Calculated properties

## Zn2Ti3O8 (C2/m)
r²SCAN results
volume: 11 Å3/atom

## Bi5Fe2O12 (C2/m)
r²SCAN+U results
computed minimum direct band gap: 0.18 eV
computed SOC-corrected band gap: 0.13 eV

## cubic RbAu intermetallic (Pm-3m), (2 1 1)-oriented surface, outermost layer RbAu, subsurface RbAu, from the bulk band edges
r²SCAN results
electron affinity χ: 2.7 eV

## Y2Mo3O12 (Pba2), Cl on O's site, site 4c at 0.18 0.37 0.64
r²SCAN with HSE06 band edges results
ZPL energy for hole capture by the 0 charge state: 4.06 eV
reorganization energy for hole capture by the q = 0 defect: 1.22 eV
avg. phonon energy (h⁺ capture at q = 0): 74 meV
classical barrier ΔE_b for non-radiative hole capture in the 0 charge state: 1.66 eV
peak emission energy E_em for hole capture at charge 0 (if radiative): 2.85 eV
PL FWHM (300 K, hole capture, initial charge 0): 0.75 eV